Computed values

Calculations on interstitial H next to interstitial N in monoclinic HfO2 (P21/c) (net spin 0 μB at charge 0 and 1 μB at charge -1) with r2SCAN (remark: one charge is never the lowest (negative U); the host also self-traps holes; from an extrapolated curve; such barriers missed their lab check, and real ones can be far lower) yield a hole capture barrier from Marcus theory (initial charge state -1) of 0.00 eV.